DFT results

## calcium wolframate (P2/c, monoclinic), (010) surface plane, 5.8 Å film
GGA-PBEsol results
electron affinity: 3.23 eV

## ScZr2N3 (P-3m1, trigonal), (10-10) surface plane, 11.1 Å film
r2SCAN+SOC results
electronic DOS in a window of about ±0.2 eV centered on the Fermi energy: 0.346 states/eV per atom

## Pd3Au (I4/mmm)
GGA-PBEsol results
V/N: 15.1 Å^3/atom

## H4MnO2Cl2 (C2/m, monoclinic)
SCAN results
remark: not the ground state
magnetic moment per atom: 0.56 μ_B/atom

## HfSiO4 (I41/amd), Ag substituting for Si, 1 in 6
GGA-PBEsol results
total spin moment per cell: 0.999 μB
highest spin magnetic moment among all atomic sites: 0.240 μB

## Y2ScAs2 (P4/mbm, tetragonal), neutral scandium vacancy (VSc), 30-atom cell
r²SCAN results
electronic DOS in a window of about ±0.4 eV centered on the Fermi energy: 0.621 states/eV per atom

## TiCo (Pnma), (100) surface, 7.8 Å film
r²SCAN results
average nearest-neighbor distance ⟨d_NN⟩: 2.383 angstrom
slab thickness between the outermost nuclei: 6.834 angstrom
minimum interatomic distance: 2.365 angstrom

## Si7C (Cm, monoclinic), boron-on-carbon substitution (BC) (site 2 of 2), 1 in 4
GGA-PBEsol results
remark: doubtful: it relaxed to a cell whose proportions differ from the given one's by over 8%
electronic DOS in a window of about ±0.4 eV centered on the Fermi energy: 0.108 states/eV per atom